Task: estimate the r2SCAN result for Si_Al (next to 6 Al, 6 Cu and 2 Ni) in Ir2NiCu2Al5 [Amm2] (1 out of 20).
Answer: energy of substitution 1.1 eV

Q: What does LDA give for Pb_Ag in Ba4Ag2Ga [R-3m] (1 out of 8) (remark: doubtful: it includes the strain energy of another functional's geometry)?
A: The energy of substitution is -1.1 eV.

Q: What does PET-OMAD-S (machine-learned potential) give for Sr substituting for La (next to 3 S and 3 Se) in La8AsSe4S3 [R-3m] (1 in 16)?
A: The energy of substitution is -0.1 eV.

Task: estimate the mBEEF result for Bi substituting for Sn in Ca4Sn3GeN8 [R-3m] (1 in 6) (remark: doubtful: it includes the strain energy of another functional's geometry).
Answer: energy of substitution 2.7 eV

Task: estimate the r2SCAN result for La_Ba in Ba2Pt8As [Cm] (1 out of 6).
Answer: energy of substitution -1.5 eV

Task: estimate the optB88-vdW result for Cu substituting for Pd in YPt5Pd2 [Pbam] (1 in 8) (remark: doubtful: it includes the strain energy of another functional's geometry).
Answer: energy of substitution 0.0 eV

Q: What does rMS-RPBEl give for Ga substituting for Al in TaAl [I41/amd] (1 in 18) (remark: doubtful: it includes the strain energy of another functional's geometry)?
A: The energy of substitution is 0.0 eV.

Task: estimate the rVV10 result for Ga_Ta in tantalum disulphide (TaS2) [R-3m] (1 out of 8).
Answer: energy of substitution 2.0 eV